Computed values

compound  space group  system  functional  remark  spacing of the Ni-Ni neighbours stretched most by the load at 4.4% strain in tension [Å]
nickel monosilicide (NiSi)  Pnma, no. 62  isostructural with MnP, axes chosen so that b < a < c, pulled parallel to [100], only the axial stress nonzero  DFT (r2SCAN)  past the peak, where the crystal may have given way  2.756